Calculated properties

When missing O atom near the interface of amorphous HfO2 with amorphous SiO2 (0.8 Å into the amorphous SiO2 from interface 1, total charge +1, reaction: H in the O vacancy → the vacancy + H on a nearby anion) is calculated with HSE06 hybrid DFT (remark: one path at one site in one model; not checked against measurements), the E_a,fwd is 1.12 eV, the reverse reaction barrier is 1.79 eV and the energy of the final state relative to the initial state is -0.66 eV.
When a regular Zn-O bond near the interface of amorphous Al2O3 on amorphous InGa3Zn2O8 (0.5 Å into the amorphous InGa3Zn2O8 from interface 2, total charge 0, reaction: Zn-O + H2 → Zn-H + H-O) is calculated with r2SCAN meta-GGA (remark: one path at one site in one model; the H2 is bound to the site; the start is hardly a minimum; not checked against measurements), the E_a,fwd is 0.00 eV and the energy of the final state relative to the initial state is -0.15 eV.
When an N dangling bond (backed by two Si) near the interface of nitrided SiO2 on Si0.75Ge0.25(110) strained to Si (0.3 Å into the amorphous SiO2 from interface 2, total charge +1, reaction: N-H + H in a bond of the channel → bare N + H2) is calculated with HSE06 hybrid DFT (remark: one path at one site in one model; a route with other bond changes is lower; not checked against measurements), the E_a,fwd is 2.38 eV.
When N-vacancy defect near the interface between Al2SiO5 and GaN(0001) (1.5 Å into the GaN from interface 1, the Ga face, (0001), of GaN against Al2SiO5, total charge +1, reaction: the N vacancy + H2 → 2 H on its cations) is calculated with HSE06 hybrid DFT (remark: one path at one site in one model; not checked against measurements), the E_a,fwd is 0.34 eV, the reverse reaction barrier is 1.66 eV and the energy of the final state relative to the initial state is -1.32 eV.
We ran HISS on a Si dangling bond (backed by two Si and one O) near the interface of SiO2 on Si(001) (model 3) (0.7 Å into the Si from interface 2, total charge 0, reaction: Si• + H2 → Si-H + H) (remark: one path at one site in one model; the released atom ends up bonded, not free; the same calculation in HSE06 missed its lab check) and found that its E_a,fwd is 0.62 eV, its reverse reaction barrier is 0.63 eV and its energy of the final state relative to the initial state is -0.01 eV.
We ran r²SCAN+rVV10 on a regular Si-O bond near the interface of HfO2/SiO2 on Si(001) (1.7 Å into the amorphous SiO2 from interface 1, the upper (001) face of Si against SiO2, total charge 0, reaction: among the atoms of Si-O + H2O, a step that breaks Hf-O and O-H and forms O-H and Si-O) (remark: one path at one site in one model; a more direct path may be much lower; not checked against measurements) and found that its E_a,fwd is 3.01 eV and its reverse reaction barrier is 0.63 eV.
When an O monovacancy close to the am-SiO2/beta-Ga2O3(-201) heterointerface (1.0 Å into the β-Ga2O3 from interface 1, total charge 0, reaction: the O vacancy + H2 → 2 H on its cations) is calculated with r2SCAN meta-GGA (remark: one path at one site in one model; not checked against measurements), the E_a,fwd is 1.75 eV, the reverse reaction barrier is 1.93 eV and the energy of the final state relative to the initial state is -0.19 eV.
We ran RPBE on a dangling bond on an N atom bonded to three Ga, near Si3N4/polar-GaN interfaces (0.8 Å into the GaN from interface 2, the N face, (000-1), of GaN against Si3N4, total charge 0, reaction: N• + H2 → N-H + H) (remark: one path at one site in one model; the released atom ends up bonded, not free; the start is hardly a minimum; the reactants have a lower arrangement; no saddle lies above both ends; not checked against measurements) and found that its E_a,fwd is 0.00 eV.
When an O vacancy near the interfaces of Hf0.5Zr0.5O2 over SiO2 on Si(001) (0.1 Å into the amorphous SiO2 from interface 2, the first interface of SiO2 with Hf0.5Zr0.5O2, total charge 0, reaction: the O vacancy + H2 → 2 H on its cations) is calculated with RPBE (remark: one path at one site in one model; not checked against measurements), the E_a,fwd is 0.26 eV, the reverse reaction barrier is 2.34 eV and the energy of the final state relative to the initial state is -2.08 eV.
When an As DB (AsGaIn back-bonded) near Al2O3/In0.5Ga0.5As(001) with As termination (1.3 Å into the In0.5Ga0.5As from interface 1, the upper As-terminated (001) face of In0.5Ga0.5As against Al2O3, total charge +1, reaction: As-H + H in a bond of the channel → bare As + H2) is calculated with HSE06 hybrid DFT (remark: one path at one site in one model; the bonds that change differ from those named; the reactants have a lower arrangement; not checked against measurements), the E_a,fwd is 1.81 eV and the energy of the final state relative to the initial state is 1.08 eV.
When missing O atom near the interface of amorphous SiO2 with amorphous InGaZnO4 (3.3 Å into the amorphous InGaZnO4 from interface 1, total charge +2, reaction: H in the O vacancy + H on a nearby anion → the vacancy + H2) is calculated with HSE06 hybrid DFT (remark: one path at one site in one model; not checked against measurements), the E_a,fwd is 1.39 eV, the reverse reaction barrier is 0.31 eV and the energy of the final state relative to the initial state is 1.08 eV.
When missing O atom near the interface of amorphous Al2O3 with amorphous InGaZnO4 (1.4 Å into the amorphous Al2O3 from interface 2, total charge 0, reaction: the O vacancy + H2 → 2 H on its cations) is calculated with HISS (remark: one path at one site in one model; not checked against measurements), the E_a,fwd is 1.40 eV, the reverse reaction barrier is 2.24 eV and the energy of the final state relative to the initial state is -0.84 eV.